{"formula": "As3Ca3In", "sg": "Pnma", "xc": "r2SCAN+rVV10", "modulus of rigidity [GPa]": 31, "modulus of elasticity [GPa]": 78}
{"formula": "LaCu3Fe4O12", "sg": "Im-3", "xc": "r2SCAN+U", "modulus of rigidity [GPa]": 103, "modulus of elasticity [GPa]": 264}